Computed values

monolayer MoS2 with 2.9 F per nm² added, recoil ejection of S2MoF3 from the surface, whole S2MoF3 group kicked along the outward surface normal, 2 S–Mo bonds to the surface, group's S atom 3.93 Å below the topmost atom, 1.40 nm² cell, 0 K by r2SCAN molecular dynamics (remark: not checked against measurements) → outward translational energy of desorbed S2MoF3 (estimated, 4.113 eV recoil) 0.25 eV